Computed values

Within HSE06 hybrid DFT, TlCN (R3m) is found to have a calculated smallest valence-to-conduction band separation at the same k-point of 4.96 eV.